Computed values

We ran rev-vdW-DF2 on the band of the bend of SiH bonded to three Si (4 modes per cell) at the reacting site after the step SiH2Cl* → SiH* + HCl(g) (at two bonded surface atoms (Si-SiH2Cl and Si-H)) on otherwise H-covered Si(110) (1.3 nm² cell) (remark: not checked against measurements; the product may have lower forms) and found that its infrared intensity (per cell, field normal to the surface) is 1.4 km/mol.
When the band of the bend of SH bonded to Hf (mixed with the torsion of OH bonded to Si; one mode per cell) at the reacting site after the step O-HfCl3* + H2S → O-HfCl2(SH)* + HCl (earlier: HfCl4 binds at O-H and loses Cl as HCl) on alpha-cristobalite SiO2 (101) surface carrying 4.9 × 10¹⁴ single silanols/cm² (simulation cell of 1.6 nm²) is calculated with PBEsol (remark: not checked against measurements; the product may have lower forms; rough, from few k-points), the infrared intensity (per cell, summed over both in-plane directions) is 31 km/mol.
When the band of the bend of OH bonded to two Hf (the highest in wavenumber of 5 such; one mode per cell) at the reacting site before the step O-H* + O-HfCl3* → (O)2HfCl2* + HCl (earlier: HfCl4 binds at O-H and loses Cl as HCl) on hydroxylated monoclinic HfO2(-111) with terminal and bridging OH densities of 2.3 and 2.3 nm⁻² respectively (simulation cell of 1.3 nm²) is calculated with PBEsol (remark: not checked against measurements), the infrared intensity (per cell, field normal to the surface) is 0.3 km/mol.
We ran rev-vdW-DF2 on the band of the symmetric N-H stretch of hydrogen-bonded NH2 bonded to Si (one mode per cell) at the reacting site after the step N-H* + Hf(MeCp)2Me(OMe) → N-Hf(MeCp)2(OMe)* + CH4 on β-phase Si3N4 (0001) surface with areal densities of 6.0 NH2/nm² and 6.0 NH/nm² (simulation cell of 1.5 nm²) (remark: not checked against measurements; the product may have lower forms) and found that its infrared intensity (per cell, field normal to the surface) is 0.3 km/mol.